Simulation summary

## Sr3ScP3 (P21/c), Sr vacancy, site 4e at 0.31 0.74 0.79, in the growth that favours it most
r²SCAN+rVV10 with HSE06 band edges results
remark: further charges may be stable
defect formation energy at mid-gap: 2.72 eV

## orthorhombic Sr2GeSe4 (Ama2, orthorhombic), point defect F_Se, site 4b at 0.25 0.08 0.81
r²SCAN+rVV10 with HSE06 band edges results
remark: further charges may be stable
charge-state transition level (+/-) referenced to the VBM: 1.69 eV
charge-state transition level (+/-) under the CBM: 1.01 eV